## (-111)-oriented monoclinic ZrO2 after surface hydroxylation (4.5 × 10¹⁴ OH/cm² in bridging sites), surface Zr atom (bonded to 6 O, and to O of the adsorbate; 1.6 Å below the adsorbate-free surface's top heavy atom; one of 2 alike) beside intact adsorbed HCOOH, coverage 0.75 per nm²
HSE06 ΔSCF on r2SCAN+rVV10 geometries results
remark: its lab check passed, but had no case like this; its calibration, in a metal, may not carry over; at best metastable, as a reacted form is lower; a bond of the surface opens; less sure for a transition metal in a compound
zirconium 3d5/2 ionisation energy referred to the adsorbate-free surface's vacuum level after calibration against a single measured line: 186.36 eV